Calculated properties

When Li on In's site in bixbyite In2O3 (Ia-3) (charge -1, spin 1/2, on the In site with 6 O at a mean 2.19 Å, about C1 symmetry) is calculated with DD-PBE0 on HSE06 geometries (remark: this charge is never the stable one), the total indium spin population is -0.02 electrons, the total lithium spin population is 0.00 electrons and the total oxygen spin population is 1.02 electrons.